Simulation summary

Compound; Space group; Functional; Specific surface energy [J/m2]
Sr2Mg3ZnP4(401) surface; C2/m; r²SCAN; 0.58